| Compound | Space group | Case | Theory | Remark | Result | experiment |
|---|---|---|---|---|---|---|
| 4H-tin disulfide | P63mc, hexagonal | P replacing S (site 1 of 2), 1 in 16 | SevenNet-0+D3(BJ) (machine-learned potential) | - | substitutional energy 1.3 eV | - |
| hexagonal CCaFKO3 | P-6m2, hexagonal | (11-20) surface plane, 10.3 Å film | DFT-PBE | - | calculated bandgap energy 4.0 eV | - |
| trigonal barium antimonate (BaSb2O6) | P-31m, trigonal | neutral O vacancy defect, 27-atom cell, from the pure elements | r2SCAN+D3(BJ) | doubtful: it includes the strain energy of another functional's geometry | E_f 4.1 eV | - |
| trigonal ordered Ge0.375Si0.625 | P3m1, trigonal | Sb replacing Si (site 3 of 5), 1 in 20 | GFN1-xTB (tight binding) | - | calculated energy gap between occupied and unoccupied states 0.000 eV | - |
| orthorhombic CGeSi4 | Imm2, orthorhombic | (010) surface plane, 7.2 Å film | DFT (LDA) | - | density of electronic states g(E) within roughly 0.2 eV on either side of the Fermi level 0.227 states/eV per atom | - |
| monoclinic ordered Hf0.5Ti0.5O2 | P21, monoclinic | (100) surface plane, 4.9 Å film | DFT-PBE | doubtful: it includes the strain energy of another functional's geometry | surface energy σ 1.1 J m-2 | - |
| rhombohedral ordered In0.6Al0.4As | R3m, rhombohedral | Pb replacing In (site 2 of 3), 1 in 12 | DFT-r2SCAN | - | substitutional energy 1.6 eV | - |
| VNbS4 | Cmmm | (010) surface, 16.6 Å film | PET-OMAD-S (machine-learned potential) | - | surface energy σ 0.4 J m-2 | - |
| monoclinic AlAs2GaIn3P3 | Pm, monoclinic | - | MACE-MPA-0 (machine-learned potential) | - | isotropic aggregate VP 4.826 km s⁻¹; vt (polycrystal) 2.524 km s⁻¹; Debye temperature from elastic constants 286.0 K | - |
| monoclinic molybdenum tetraphosphide (MoP4) | C2/c, monoclinic | - | DFT-PBEsol | - | formation energy from the elements -0.4 eV atom⁻¹ | - |
| monoclinic Mo2Ta2W | C2/m, monoclinic | (100) surface plane, 13.0 Å film | DFT-r2SCAN | doubtful: it includes the strain energy of another functional's geometry | surface energy σ 3.1 J m-2 | - |
| cubic Be3Mn | Pm-3m, cubic | - | DFT (LDA) | - | density of electronic states g(E) within roughly 0.2 eV on either side of the Fermi level 0.557 states/eV per atom; Fermi velocity averaged over the Fermi surface 2.670 10⁵ m/s; spin polarization P close to the Fermi level 59.44 %; maximum site-projected spin moment 0.818 Bohr magnetons | - |
| MnP-type tungsten phosphide | - | (001) surface plane, 6.2 Å film | DFT-r2SCAN | - | work function Φ 4.9 eV | - |
| Ba4Hf3ZrS12 | P-1 | - | DFT-r2SCAN | - | energy of mixing ΔE_mix (reference states: BaZrS3 and BaHfS3, both in space group Pnma) -0.011 meV per atom | - |
| monoclinic AgBr4Sb | P2/m, monoclinic | ultrathin sheet, 1 layer | DFT (LDA) | doubtful | orientationally averaged effective hole mass (harmonic average) 1.064 m0 | - |
| orthorhombic silicon carbide (SiC) | Ama2, orthorhombic | (100) surface plane, 4.3 Å film | DFT-r2SCAN | - | work function Φ 4.9 eV | SiC (phase not stated): work function 3.5 eV (thermionic emission) |
| trigonal Al2Co | P-3m1, trigonal | - | AM05 | - | density of electronic states g(E) within roughly 0.2 eV on either side of the Fermi level 0.636 states/eV per atom; Fermi velocity averaged over the Fermi surface 4.433 10⁵ m/s; spin polarization P close to the Fermi level -1.91 %; maximum site-projected spin moment 0.373 Bohr magnetons | - |
| monoclinic ordered Ga0.5Al0.5Sb | Cm, monoclinic | (010) surface plane, 5.5 Å film | DFT-PBE | - | mean distance to the closest neighbouring atom 2.869 Å; slab thickness d between the centres of the outermost atoms 3.503 Å; shortest nearest-neighbor distance 2.786 Å | - |
| rhombohedral Ba2P | R-3m, rhombohedral | (10-11) surface plane, 7.8 Å film | MS2 | - | work function Φ 2.0 eV | - |
| tetragonal FeLiP | P4/nmm, tetragonal | (100) surface plane, 9.1 Å film | r2SCAN+rVV10 | doubtful: it includes the strain energy of another functional's geometry | surface energy σ 1.9 J m-2 | - |
| CoCu | P-6m2 | (11-20) surface, 8.6 Å film | optB86b-vdW | doubtful: it includes the strain energy of another functional's geometry | surface energy σ 2.3 J m-2 | - |
| rhombohedral SSeW | R3m, rhombohedral | ultrathin sheet, 4 layers | PBE+D3(BJ) | doubtful | work function Φ 3.3 eV | - |
| 3R-molybdenum ditelluride | - | ultrathin sheet, 2 layers | r2SCAN+rVV10 | - | mean distance to the closest neighbouring atom 2.720 Å; height difference Δz between the highest and lowest atoms 10.72 Å; mean interlayer d-spacing 7.137 Å | - |
| SnGe2SiO8 | C2/m | - | DFT-r2SCAN | - | calculated maximum gap around the Fermi energy 2.762 eV; calculated energy gap between occupied and unoccupied states 2.762 eV | - |